DFT (LDA) predicts that Rb2ZnCl2Br2 (I4/mmm) has an elastic constant C13 of 15.77 GPa, an elastic constant C33 of 48.83 GPa, an elastic constant C44 of 3.68 GPa, a Poisson's ratio (Hill average) of 0.343, a longitudinal speed of sound in a polycrystal of 3.143 km/s and a transverse speed of sound in a polycrystal of 1.535 km/s.
DFT-HSE06 gives EuAg2GaGe (I4mm) an elastic constant C13 of 51.57 GPa, an elastic constant C33 of 104.7 GPa, an elastic constant C44 of 34.81 GPa, a largest spin moment on one atom of 6.999 μB, a Poisson's ratio (Hill average) of 0.285 and a longitudinal speed of sound in a polycrystal of 3.637 km/s.
DFT-PBEsol predicts that LiBeAs (P6_3mc) has an elastic constant C13 of 26.55 GPa, an elastic constant C33 of 144.2 GPa, an elastic constant C44 of 64.30 GPa, a Poisson's ratio (Hill average) of 0.171, a longitudinal speed of sound in a polycrystal of 6.449 km/s and a transverse speed of sound in a polycrystal of 4.063 km/s.
DFT-PBEsol predicts that SrMgZn2 (R-3m) has an elastic constant C13 of 18.43 GPa, an elastic constant C33 of 46.66 GPa, an elastic constant C44 of 11.97 GPa, a Drude plasma energy (mean over directions) of 5.198 eV, a Drude plasma energy (in the basal plane) of 5.731 eV and a Drude plasma energy (along c) of 3.919 eV.
DFT-PBEsol predicts that ordered Ba0.8Ca0.2Te (I4/mmm) has an elastic constant C13 of 9.64 GPa, an elastic constant C33 of 80.41 GPa, an elastic constant C44 of 11.65 GPa, a Poisson's ratio (Hill average) of 0.264, a longitudinal speed of sound in a polycrystal of 3.361 km/s and a transverse speed of sound in a polycrystal of 1.903 km/s.
DFT-PBEsol gives InAsO3 (R3m) an elastic constant C13 of 47.66 GPa, an elastic constant C33 of 90.19 GPa, an elastic constant C44 of 15.05 GPa, a Poisson's ratio (Hill average) of 0.373, a longitudinal speed of sound in a polycrystal of 4.721 km/s and a transverse speed of sound in a polycrystal of 2.123 km/s.
DFT-PBEsol predicts that TiPdS2 (R-3m) has an elastic constant C13 of 84.92 GPa, an elastic constant C33 of 392.9 GPa, an elastic constant C44 of 15.98 GPa, a Drude plasma energy (mean over directions) of 3.784 eV, a Drude plasma energy (in the basal plane) of 3.578 eV and a Drude plasma energy (along c) of 4.168 eV.
DFT-PBEsol predicts that Ta2Ti3CN4 (P-6m2) has an elastic constant C13 of 104.1 GPa, an elastic constant C33 of 786.0 GPa, an elastic constant C44 of 124.4 GPa, a largest spin moment on one atom of 0.285 μB, a Poisson's ratio (Hill average) of 0.248 and a longitudinal speed of sound in a polycrystal of 7.537 km/s.
DFT-PBEsol predicts that IrNiCu2 (P4mm) has an elastic constant C13 of 189.3 GPa, an elastic constant C33 of 243.3 GPa, an elastic constant C44 of 130.0 GPa, a Drude plasma energy (mean over directions) of 5.093 eV, a Drude plasma energy (in the basal plane) of 5.572 eV and a Drude plasma energy (along c) of 3.966 eV.
DFT-PBEsol gives ScCuOTe (P4/nmm) an elastic constant C13 of 53.78 GPa, an elastic constant C33 of 137.6 GPa, an elastic constant C44 of 25.72 GPa, a Poisson's ratio (Hill average) of 0.311, a longitudinal speed of sound in a polycrystal of 4.738 km/s and a transverse speed of sound in a polycrystal of 2.480 km/s.
DFT-PBEsol predicts that RaAgSF (P4/nmm) has an elastic constant C13 of 46.48 GPa, an elastic constant C33 of 74.91 GPa, an elastic constant C44 of 32.54 GPa, a Poisson's ratio (Hill average) of 0.308, a longitudinal speed of sound in a polycrystal of 3.528 km/s and a transverse speed of sound in a polycrystal of 1.858 km/s.
DFT-PBEsol gives Cd4HgZnS6 (P3m1) an elastic constant C13 of 46.20 GPa, an elastic constant C33 of 106.0 GPa, an elastic constant C44 of 15.82 GPa, a Poisson's ratio (Hill average) of 0.367, a longitudinal speed of sound in a polycrystal of 4.064 km/s and a transverse speed of sound in a polycrystal of 1.863 km/s.